Ru(0001), with a quarter layer of O in hcp hollows (2×2), Cl atom (bonded to 3 Ru of the surface) of reacted SiMe3Cl (split into C3H9Si (on O) and Cl (on Ru)), coverage 0.99 per nm²
functional: r2SCAN ΔSCF on r2SCAN+rVV10 geometries
remark: not checked against measurements; other products may be lower
core-level Cl 2p3/2 binding-energy shift (relative to Cl bonded to Si in gaseous SiMe3Cl, after adding the adsorbate-free surface's work function): -1.56 eV
initial-state part of the Cl 2p3/2 shift (relative to Cl bonded to Si in gaseous SiMe3Cl, after adding the adsorbate-free surface's work function): 1.83 eV
final-state (screening) part of the Cl 2p3/2 shift (relative to Cl bonded to Si in gaseous SiMe3Cl, after adding the adsorbate-free surface's work function): -3.39 eV

gas-phase dissociation AlMe(CF3)⁻ → Al(CF3)⁻ + CH3
functional: ωB97M-V//ωB97X-D3(BJ)
remark: not checked against measurements
0 K dissociation energy: 2.99 eV

a-SiO2 with a surface OH coverage of 4.1 per nm², reaction O-[C3H9Si]* + MoOCl4 → O-MoCl4(O[C3H9Si])* at a full inhibitor layer of (dimethylamino)trimethylsilane (bound by SiMe3(NMe2) + H* → SiC3H9* + C2H7N; 2.8 per nm²), 1.45 nm² slab cell, gas phase at 10 Pa
functional: transition-state theory on HSE06-D3(BJ)//r2SCAN+rVV10
remark: not checked against measurements; one patch of a glass that a learned potential made; the slab has a lower form; with estimated vibrations
Arrhenius activation energy referenced to the adsorbed state at 400 °C: 2.05 eV
log10 of the first-order rate constant for reaction of the adsorbed species, in s⁻¹, at 400 °C: -3.7
log10 of the rate constant of the reverse reaction in s⁻¹ at 400 °C: 1.7
log10 of the gross forward rate per site in s⁻¹ at 400 °C, not corrected for the reverse reaction: -12.5

H-covered 4H-SiC(0001), band of the Si-H stretch of SiH bonded to three C (one mode per cell) at the reacting site before the step SiH3(g) + H* → SiH4(g) (at a surface Si atom), 1.0 nm² cell
functional: r2SCAN+rVV10
mean length of the bonds involved in the stretch: 1.491 Å
bond-projected interatomic force constant in Cartesian coordinates: 15.7 eV/Å²

gas-phase ligand exchange between SiHCl3 and SiH2I2 to form SiHCl2I and SiH2ClI
functional: PBE0-D3(BJ)//ωB97X-D3(BJ)
remark: not checked against measurements
ΔH_rxn at 298 K: 6.1 kJ/mol

fluorinated α-Al2O3 (0001) surface with an F coverage of 15.3 nm⁻², reaction Al* + 3 F* + 2 CH4(g) → Al vacancy + AlF(CH3)2(g) + 2 HF(g) at a top Al atom (originally bonded to 3 O and 3 F), surface unit cell of 1.37 nm²
functional: ωB97M-V//r2SCAN+rVV10
remark: r2SCAN+rVV10 missed its lab check on which materials etch
net reaction energy per atom removed: 8.34 eV

C6H6 adsorbed on Rh(211)
functional: r2SCAN+rVV10//rev-vdW-DF2
remark: the same calculation in rev-vdW-DF2 missed its lab check on binding energies; the slab's lower magnetic state isn't used
ΔG_ads (harmonic approximation, 200 °C, 10 Pa): -1.67 eV
ΔG_ads (harmonic approximation, 300 °C, 10 Pa): -1.40 eV
ΔG_ads (harmonic approximation, 400 °C, 10 Pa): -1.14 eV

graphite(0001) surface, one impact of a neutral 5 eV Ar atom, 45° off-normal incidence, aimed along a line 1.42 Å from one top-layer C atom and 0.43 Å from another, substrate temperature 0 K, at the instant of maximum force on the projectile
functional: RPBE on r2SCAN geometries
remark: not checked against measurements; one trajectory, not a mean
relative potential energy (reference: substrate at rest, projectile far from the surface): 2.03 eV

SiHCH2CHCH2* → SiCH2CHCH2* + H* step on the Si-terminated RhSi(011) slab (MnP prototype, axes b < a < c)
functional: rev-vdW-DF2
remark: not checked against measurements
reaction energy for separately adsorbed reactants and products: 0.09 eV

dissociative ionization of gas-phase RuO3F by electron impact to give RuO3⁺ + F + 2e⁻
functional: CCSD(T)//ωB97X-D3(BJ)
remark: not checked against measurements; some of this molecule's thresholds have a large triples correction; spin-contaminated
minimum energy thermochemically required for the reaction at 0 K: 13.73 eV

V_O–2H complex near the interface of a-Al2O3 on a-InGa3Zn2O8, d_int = 5.2 Å (in a-Al2O3, from interface #1)
functional: r2SCAN
remark: one site in one model; not checked against measurements
binding energy against dissociation into 2 free H atoms (positive = bound), with charge +1 conserved: 3.97 eV
binding energy against dissociation into 2 free H atoms (positive = bound), with charge 0 conserved: 5.56 eV

CH3CH2O/W(110)
functional: optB88-vdW//rev-vdW-DF2
remark: the same calculation in rev-vdW-DF2 missed its lab check
formation energy relative to CH4(g), H2O(g) and H2(g): -0.18 eV

Si(001)-(2×1) surface terminated with hydrogen except at the reaction site, band of the Ge-H stretch of GeH bonded to Ge and two Si (one mode per cell) at the reacting site after the step SbH3(g) → SbH2* + H* (at the two atoms of one dimer (bare Ge and bare Ge)), 2.4 nm² supercell
functional: PBEsol
remark: not checked against measurements; the product may have lower forms; rough, from few k-points
IR band intensity per simulation cell (sum over both field directions parallel to the surface): 35 km/mol

Si-H bond cleavage in Si(GeH3)2F-H (a cluster model of SiGe) by F⁻ in aqueous solution, with 3 extra explicit water molecules and 1 M etchant, via an associative route
functional: ωB97M-V/SMD//B3LYP-D4
remark: this method missed its lab check
electronic part (gas phase) of the Gibbs activation barrier at 25 °C: -22.7 kJ/mol
contribution of implicit solvation to the free energy of activation at 25 °C: 65.5 kJ/mol
contribution of the zero-point energy change to the free energy of activation at 25 °C: -1.7 kJ/mol
finite-temperature enthalpy correction to the Gibbs free energy barrier (without ZPVE) at 25 °C: -2.1 kJ/mol
−TΔS contribution to ΔG‡ at 25 °C: 58.5 kJ/mol

BPSG (Si28B6P4O75 model, Si:B:P = 14:3:2), reaction Si-O + H2O → Si-OH + H-O of one molecule with one Si-O bond, one bond chosen as representative, 1.61 Å long, coordination 4 O at the attacked Si and 2 Si at the leaving O, angle at that O 144°
functional: transition-state theory on r2SCAN+rVV10
remark: not checked against measurements; the glass is a bond-switching model; other bonds change too; no tunnelling or back reaction
common logarithm of the rate per bond in s⁻¹ at sorption equilibrium with 1 bar of gas at 400 °C: -5.0
common logarithm of the rate per bond in s⁻¹ at sorption equilibrium with 1 bar of gas at 900 °C: -0.8

single Ir adatom on suspended graphene with one C vacancy, biaxially stretched by 6%, at the energy maximum along the penetration reaction coordinate
functional: r2SCAN+rVV10
remark: the spin state depends on the k-mesh
Hirshfeld spin population of Ir, N↑ − N↓: 0.05 Bohr magnetons
total spin moment of the cell: 0 Bohr magnetons

BF* + H* -> HF* + B* step on the Mo(111) slab
functional: harmonic transition-state theory on r2SCAN+rVV10//rev-vdW-DF2
remark: the same calculation in rev-vdW-DF2 missed its lab check on barriers; only an estimate, as no saddle converged
base-10 logarithm of the per-site forward rate constant in s⁻¹ at 200 °C and unit coverages: -5.6
base-10 logarithm of the per-site forward rate constant in s⁻¹ at 300 °C and unit coverages: -2.4
base-10 logarithm of the per-site forward rate constant in s⁻¹ at 400 °C and unit coverages: -0.2
log10(k_rev/s⁻¹) at 300 °C, per site at unit coverages: 10.0

beta-trisilicon tetranitride [P6_3/m], point defect Mg(Si), total spin moment of 2 μB in the 0 charge state and 1 μB in the -1 charge state
functional: DD-r2SCAN
remark: such values missed their lab check
vertical emission energy for radiative capture of an electron by the defect in charge state 0: 4.90 eV
vertical photoionization energy for hole emission from charge state 0: 2.05 eV

reaction HF + Ti(OH)3(OSi(OH)3) → SiF(OH)3 + Ti(OH)4 in aqueous solution, 1 molar in pure water, molecules treated as undissociated, explicit solvent omitted
functional: ωB97M-V/C-PCM//B3LYP-D4
remark: checked against only a few measurements
change in Gibbs energy on reaction at 25 °C: -29.3 kJ/mol

OH-terminated amorphous InGaZnO4 (6.9 OH/nm²), reaction O-Sn(NMe2)3* + H2O → O-Sn(NMe2)2(OH)* + HNMe2 (co-reactant's ligand exchange; following O-H* + Sn(NMe2)4 → O-Sn(NMe2)3* + HNMe2; the grafted Sn is bonded to two O of the surface), surface cell area 1.16 nm²
functional: r2SCAN+rVV10
remark: one patch of a glass that a learned potential made
Sn-O bond length of the newly formed bond in the product: 1.98 Å

gaseous Zr(NH2)(NMe2)2, name: amidobis(dimethylamido)zirconium
functional: ωB97M-V without VV10//ωB97X-D3(BJ)
μ_tot: 0.15 D

TiP [P63/mmc], r2SCAN structure
functional: PBEsol
(ρ₀λ)_a, constant mean free path: 20.3 ×10⁻¹⁶ Ω m²
ρ₀λ product along c (constant mean free path approximation): 30.1 ×10⁻¹⁶ Ω m²
resistivity-mean free path product ρλ in the constant-λ approximation (from the orientationally averaged conductivity): 22.8 ×10⁻¹⁶ Ω m²

H-covered Si(001)-2×1 with unrebonded SB steps, reaction Cl(g) + H* → HCl(g) (abstraction by a radical) at a surface Si atom at a step's edge, 4.73 nm² cell
functional: transition-state theory on HSE06-D3(BJ)//r2SCAN+rVV10 with a ωB97M-V cluster correction
remark: r2SCAN+rVV10 missed its lab check on barriers; a barrierless path may exist; an electron probably moves on adsorption; other bonds change too; the surface has already gained unpaired spins
log10 of the surface reaction rate constant in s⁻¹, starting from the adsorbed state, at 400 °C: 5.0
log10 of the surface reaction rate constant in s⁻¹, starting from the adsorbed state, at 600 °C: 7.1
log10 of the surface reaction rate constant in s⁻¹, starting from the adsorbed state, at 800 °C: 8.4
log10 of the surface reaction rate constant in s⁻¹, starting from the adsorbed state, at 1000 °C: 9.3

rock salt niobium(IV) carbide [Fm-3m], Fuchs–Sondheimer p = 0, no grain-boundary scattering, averaged over orientations
functional: r2SCAN + SOC + a Boltzmann size-effect model
remark: not checked against measurements; its bulk resistivity comes from a calculation that missed its lab check
resistivity at 295 K for a film thickness of 5 nm: 31.6 μΩ cm
resistivity at 295 K for a film thickness of 10 nm: 27.9 μΩ cm
resistivity at 295 K for a film thickness of 20 nm: 26.2 μΩ cm
resistivity at 295 K for a film thickness of 50 nm: 25.2 μΩ cm